DFT results

Calculations on Cu1 Rh3 (space group P-6m2, No. 187) with DFT-PBEsol yield a min. optical phonon freq. at Γ (imag. as negative) of 92.98 cm-1, a 300 K lattice-scattering resistivity in the basal plane of 11.92 uOhm cm, a c-axis electron-phonon resistivity at 300 K of 16.10 uOhm cm, an electron-phonon coupling constant λ of 0.397 and a conduction-electron mean free path at 300 K of 4.513 nm.